DFT results

With rev-vdW-DF2, we obtain for the CH2C(C)CH2O* + O* → CH2C(C)CHO* + OH* step on the (10-15) surface of Ru (remark: this method missed its lab check) an activation energy Ea (reference: reactants adsorbed separately) of 1.49 eV.
With optB88-vdW//rev-vdW-DF2, we obtain for the H*-assisted removal of one ligand from Mo(acac)2* as Hacac* to leave Mo(acac)* on Mo(321) (Hacac: acetylacetone (enol), acac: acetylacetonate) (remark: the same calculation in rev-vdW-DF2 missed its lab check; a much lower path may exist; DFT didn't follow the whole path) an activation energy Ea (reference: reactants adsorbed separately) of 2.57 eV.
Calculations on the CCHCHCCCH2CC* + O* → CCHCHCCCHCC* + OH* step on the (211) surface of Ir with RPBE//rev-vdW-DF2 yield an activation energy Ea (reference: reactants adsorbed separately) of 2.37 eV.
With RPBE//rev-vdW-DF2, we obtain for the reaction BCl* + H* → HCl* + B* on Rh(111) an activation energy Ea (reference: reactants adsorbed separately) of 2.09 eV.